DFT results

When a shorted capacitor of tetragonal (P4mm) PbTiO3 (001) between SrO-ended SrNbO3(001) electrodes (17 cation planes thick, ending in TiO2, cubic perovskite SrNbO3 strained to fit the film, abrupt single-domain model) is calculated with PBEsol with a finer k-mesh on r²SCAN+rVV10 geometries (remark: the same calculation in r2SCAN+rVV10 missed its lab check; sensitive to the k-mesh; carriers spilled into the film in r2SCAN+rVV10, so barriers and fields reflect a pinned band edge, not the interface; includes any change in the interface's bonding), the ΔφBn on switching P from pointing toward the electrode to pointing away from it is 0.79 eV.

We ran DD-RSH-CAM on Se on N's site in alpha-Si3N4 in P31c (on the 6c site with 3 Si neighbours at a mean 1.73 Å) (remark: this method missed its lab check) and found that its E(1+/1-) - E_VBM is 4.85 eV, its E_CBM - E(1+/1-) is 2.40 eV, its E(1-/3-) - E_VBM is 5.84 eV and its E_CBM - E(1-/3-) is 1.41 eV.